Calculated properties

Task: estimate the DD-PBE0 on HSE06 geometries result for V_O-Hf_La in hexagonal lanthanum oxide (charge -3, spin 1, on the O site with 4 La at a mean 2.39 Å, about Cs symmetry, nucleus: Hf with 3 O at 2.04 Å, part of the defect, 3.44 Å from the atom with the most spin) (remark: the ground state is unsure).
Answer: net spin on the atom (in its Voronoi cell) 0.106 electrons

Q: What does HSE06 give for Sn_Si-Ga_Si in low quartz (silica) (charge 0, spin 1/2, about C1 symmetry, nucleus: Si with 4 O at 1.60 to 1.62 Å, 4.68 Å from the atom with the most spin)?
A: The net spin on the atom (in its Voronoi cell) is 0.000 electrons.

Task: estimate the r2SCAN on HSE06 geometries result for a La_Hf center in polar orthorhombic hafnium oxide (space group #29) (charge +1, spin 1, about C1 symmetry, nucleus: Hf with 7 O at 2.02 to 2.30 Å, 5.13 Å from the atom with the most spin, mean of 2 alike) (remark: a lower, rearranged state exists; the defect's images may have set the spin's place; the electron may be partly the host's own).
Answer: net spin on the atom (in its Voronoi cell) -0.011 electrons

Task: estimate the HSE06 result for interstitial Co in diamond cubic Si (space group Fd-3m) (charge 0, spin 1/2, about D3d symmetry, nucleus: Si with 4 Si at 2.35 to 2.36 Å, 3.55 Å from the atom with the most spin, mean of 6 alike) (remark: not HSE06's ground state).
Answer: net spin on the atom (in its Voronoi cell) -0.001 electrons

Task: estimate the r2SCAN on HSE06 geometries result for S on Si's site in zinc-blende SiGe (space group F-43m) (an ordered alloy, charge +1, spin 1/2, about Td symmetry, nucleus: Si with 4 Ge at 2.39 to 2.41 Å, 2.39 Å from the atom with the most spin, mean of 12 alike).
Answer: net spin on the atom (in its Voronoi cell) 0.009 electrons

Task: estimate the DD-PBE0 on HSE06 geometries result for a Be_In center in bixbyite indium oxide (charge +1, spin 1, on the In site with 6 O at a mean 2.19 Å, about C1 symmetry, nucleus: In with 6 O at 2.14 to 2.32 Å, 2.14 Å from the atom with the most spin) (remark: a lower, rearranged state exists).
Answer: net spin on the atom (in its Voronoi cell) -0.009 electrons

Task: estimate the PBEsol on HSE06 geometries result for Ta_Zr-La_Zr in m-zirconia (charge +1, spin 1/2, about C1 symmetry, nucleus: Zr with 7 O at 2.01 to 2.71 Å, 2.71 Å from the atom with the most spin) (remark: a lower, rearranged state exists).
Answer: net spin on the atom (in its Voronoi cell) -0.008 electrons

Q: What does r2SCAN on HSE06 geometries give for B_Si-B_Si in 3C-silicon carbide (3C polytype, charge -1, spin 1/2, about Cs symmetry, nucleus: C with 1 B at 1.67 Å and 2 Si at 1.87 Å, with the most spin)?
A: The net spin on the atom (in its Voronoi cell) is 0.590 electrons.

Task: estimate the DD-PBE0 on HSE06 geometries result for V_Ga-B_Ga in zinc blende gallium arsenide (charge -2, spin 1/2, about Cs symmetry, nucleus: Ga with 4 As at 2.45 to 2.49 Å, 5.76 Å from the atom with the most spin).
Answer: net spin on the atom (in its Voronoi cell) 0.017 electrons

Task: estimate the DD-PBE0 on HSE06 geometries result for Ag on Zn's site next to Mg on Zn's site in wurtzite ZnO (space group P63mc) (charge +1, spin 1, about C1 symmetry, nucleus: Ag with 4 O at 2.08 to 2.13 Å, part of the defect and with the most spin).
Answer: net spin on the atom (in its Voronoi cell) 0.604 electrons

Task: estimate the DD-PBE0 on HSE06 geometries result for Ca on Al's site next to La on Al's site in α-Al2O3 (space group R-3c) (charge 0, spin 1/2, about C1 symmetry, nucleus: Al with 6 O at 1.86 to 1.99 Å, 1.86 Å from the atom with the most spin).
Answer: net spin on the atom (in its Voronoi cell) -0.006 electrons

Task: estimate the DD-PBE0 on HSE06 geometries result for an Au_Ti center in antiferrodistortive strontium titanate (charge -2, spin 1/2, about C1 symmetry, nucleus: Ti with 6 O at 1.84 to 2.07 Å, 3.87 Å from the atom with the most spin) (remark: this charge is never the stable one; some of the distortion may be the host's own).
Answer: net spin on the atom (in its Voronoi cell) 0.029 electrons

Q: What does r2SCAN on HSE06 geometries give for F on O's site next to interstitial H in α-quartz GeO2 (space group P3121) (charge +1, spin 1/2, about C1 symmetry, nucleus: O with 2 Ge at 1.77 to 1.78 Å, 2.42 Å from the atom with the most spin) (remark: this charge is never the stable one)?
A: The net spin on the atom (in its Voronoi cell) is 0.114 electrons.

Task: estimate the DD-PBE0 on HSE06 geometries result for V_O-Mg_Ti in rutile titanium dioxide (charge -1, spin 1/2, about C1 symmetry, nucleus: Ti with 6 O at 1.88 to 2.02 Å, 2.93 Å from the atom with the most spin).
Answer: net spin on the atom (in its Voronoi cell) 0.081 electrons

Task: estimate the HSE06 result for Y_Zr-F_O in HZO (HfZrO₄) (space group #7) (polar orthorhombic phase, Hf and Zr in alternate (001) planes, charge -1, spin 1/2, on the O site with 1 Hf and 2 Zr at a mean 2.11 Å, about C1 symmetry, nucleus: Zr with 6 O at 2.11 to 2.40 Å and 1 F at 2.19 Å, with the most spin) (remark: this charge is never the stable one).
Answer: net spin on the atom (in its Voronoi cell) 0.474 electrons, net s spin on the atom (in its PAW sphere) 0.042 electrons, net p spin on the atom (in its PAW sphere) -0.001 electrons, net d spin on the atom (in its PAW sphere) 0.363 electrons and net f spin on the atom (in its PAW sphere) 0.001 electrons

Task: estimate the DD-PBE0 on HSE06 geometries result for La_Hf-Al_Si in hafnon (hafnium silicate) (charge -1, spin 1/2, about C1 symmetry, nucleus: Hf with 8 O at 2.05 to 2.30 Å, 2.05 Å from the atom with the most spin).
Answer: net spin on the atom (in its Voronoi cell) -0.013 electrons

Task: estimate the r2SCAN on HSE06 geometries result for Al on Y's site next to Ca on Y's site in cubic Y2O3 (space group Ia-3) (charge 0, spin 1/2, on the Y site with 6 O at a mean 2.28 Å and the Y site with 6 O at a mean 2.28 Å, about C1 symmetry, nucleus: Y with 6 O at 2.23 to 2.38 Å, 2.28 Å from the atom with the most spin) (remark: a lower, rearranged state exists).
Answer: net spin on the atom (in its Voronoi cell) -0.008 electrons

Task: estimate the HSE06 result for Ca on Ga's site next to Sn on Ga's site in wurtzite GaN (space group P63mc) (charge +1, spin 1/2, about C1 symmetry, nucleus: Sn with 4 N at 2.00 to 2.05 Å, part of the defect, 4.9 Å from the atom with the most spin).
Answer: net spin on the atom (in its Voronoi cell) 0.000 electrons

Q: What does r2SCAN on HSE06 geometries give for a Pt_Mg center in rock salt magnesium oxide (charge 0, spin 1, about Oh symmetry, nucleus: Pt with 6 O at 2.23 Å, part of the defect and with the most spin)?
A: The net spin on the atom (in its Voronoi cell) is 1.313 electrons.

Task: estimate the PBEsol on HSE06 geometries result for Li_Al-Ga_Al in 2H-aluminum nitride (charge 0, spin 1, about Cs symmetry, nucleus: Al with 4 N at 1.86 to 1.89 Å, 1.89 Å from the atom with the most spin, mean of 2 alike).
Answer: net spin on the atom (in its Voronoi cell) 0.001 electrons

Q: What does DD-PBE0 on HSE06 geometries give for B on Si's site next to F on O's site in Si2N2O (space group Cmc21) (charge -1, spin 1/2, about C1 symmetry, nucleus: Si with 1 F at 1.69 Å and 3 N at 1.79 to 1.91 Å, with the most spin) (remark: this charge is never the stable one)?
A: The net spin on the atom (in its Voronoi cell) is 0.553 electrons.

Q: What does HSE06 give for Se on N's site in β-Si3N4 (space group P63/m) (charge +2, spin 1/2, on the N site with 3 Si at a mean 1.73 Å, about C3h symmetry, nucleus: Se with 3 Si at 2.25 Å, part of the defect and with the most spin)?
A: The net spin on the atom (in its Voronoi cell) is 0.531 electrons, the net s spin on the atom (in its PAW sphere) is 0.012 electrons, the net p spin on the atom (in its PAW sphere) is 0.396 electrons and the net d spin on the atom (in its PAW sphere) is -0.002 electrons.

Q: What does HSE06 give for Pt on In's site in zinc-blende InP (space group F-43m) (charge +1, spin 1, about Cs symmetry, nucleus: Pt with 4 P at 2.32 to 2.36 Å, part of the defect and with the most spin) (remark: the ground state is unsure)?
A: The net spin on the atom (in its Voronoi cell) is 0.596 electrons, the net s spin on the atom (in its PAW sphere) is -0.003 electrons, the net p spin on the atom (in its PAW sphere) is 0.031 electrons and the net d spin on the atom (in its PAW sphere) is 0.418 electrons.

Task: estimate the DD-PBE0 on HSE06 geometries result for Hᵢ-Zn_Sn in rutile tin dioxide (space group #136) (charge 0, spin 1/2, about C1 symmetry, nucleus: Sn with 6 O at 2.05 to 2.08 Å, 4.8 Å from the atom with the most spin).
Answer: net spin on the atom (in its Voronoi cell) 0.000 electrons

Q: What does HSE06 give for Re on Ga's site in beta-Ga2O3 (space group C2/m) (charge +1, spin 3/2, on the Ga site with 6 O at a mean 2.00 Å, about Cs symmetry, nucleus: Re with 6 O at 2.00 to 2.06 Å, part of the defect and with the most spin)?
A: The net spin on the atom (in its Voronoi cell) is 2.314 electrons, the net s spin on the atom (in its PAW sphere) is 0.026 electrons, the net p spin on the atom (in its PAW sphere) is 0.021 electrons and the net d spin on the atom (in its PAW sphere) is 2.371 electrons.